Calculated properties

amorphous InGaZnO4 of low density (5.53 g/cm³), O atom (bonded to 1 Ga and 3 Zn; 3.13 Å from the defect) at interstitial H (charge -1; as a hydroxyl; nearest metals Ga at 2.2 Å, Zn at 2.4 Å, In at 2.7 Å, Ga at 2.8 Å and Zn at 2.9 Å) by HSE06 on r2SCAN geometries (remark: such values missed their lab check; a learned potential made the glass; metals trap two of the electrons, and in HSE06 such forms are almost never as stable as charge +1; includes a lasting rearrangement of the glass; the sign means little, as η is near 1) → ¹⁷O quadrupolar coupling constant C_Q -2.86 MHz